We ran HSE06 ΔSCF on r2SCAN+rVV10 geometries on a surface In atom (bonded to 5 O, and to S of the adsorbate; 0.8 Å below the adsorbate-free surface's top heavy atom; one of 2 alike) beside reacted H2S (split into SH (on In) and H (on O)) on bare bixbyite In2O3(111) (coverage 0.56 per nm²) (remark: its lab check passed, but had no case like this; other products may be lower) and found that its In 3d5/2 BE shift from the substrate signal is 0.10 eV.
We ran HSE06 ΔSCF on r2SCAN+rVV10 geometries on an In atom (in C2H6In; bonded to 2 C, and to 2 O of the surface) of the adsorbed product of the step O-H* + InMe3 → O-InMe2* + CH4 on hydroxylated (111) surface of bixbyite-type Y2O3 with a bridging OH coverage of 3.1 nm⁻² (at a coverage of 0.52/nm²) (remark: not checked against measurements; the product may have lower forms) and found that its In 3d5/2 binding energy shift relative to In bonded to 3 C in gas-phase trimethylindium is -2.08 eV.
When an In atom (in C6H15InN; bonded to 2 C, and to 2 O of the surface) of the adsorbed product of the step O-H* + InMe2(dmp) → O-InMe(dmp)* + CH4 (dmp = 3-dimethylaminopropyl) on hydroxylated wurtzite ZnO(0001), with 5.6 bridging OH per nm² (coverage 0.92 per nm²) is calculated with r2SCAN ΔSCF on r2SCAN+rVV10 geometries (remark: not checked against measurements; the slab has an unscreened polarization field; the product may have lower forms), the core-level In 3d5/2 binding-energy shift (relative to In bonded to 3 C and N in gaseous InMe2(dmp)) is -1.79 eV, the initial-state part of the In 3d5/2 shift (relative to In bonded to 3 C and N in gaseous InMe2(dmp)) is -0.83 eV and the final-state (screening) part of the In 3d5/2 shift (relative to In bonded to 3 C and N in gaseous InMe2(dmp)) is -0.96 eV.
We ran HSE06 ΔSCF on r2SCAN+rVV10 geometries on a surface In atom (bonded to 3 As, and to N of the adsorbate; level with the adsorbate-free surface's top heavy atom) beside the adsorbed product of the step SiH3(NiPr2) → SiH3* + NiPr2* on pristine InAs (110) facet (at a coverage of 0.64/nm²) (remark: its lab check passed, but had no case like this; the product may have lower forms) and found that its In 3d5/2 BE shift from the substrate signal is -0.23 eV.
We ran HSE06 ΔSCF on r2SCAN+rVV10 geometries on an In atom (in CH3In; bonded to C, and to 2 Ge of the surface) of the adsorbed product of the step InMe2* → InMe* + Me* (earlier: InMe3 dissociates at its bond to Me) on bare (100)-oriented germanium surface with asymmetric dimers in a primitive (2×2) pattern (at a coverage of 0.78/nm²) (remark: not checked against measurements; the product may have lower forms) and found that its In 3d5/2 binding energy shift relative to In bonded to 3 C in gas-phase trimethylindium is -1.44 eV.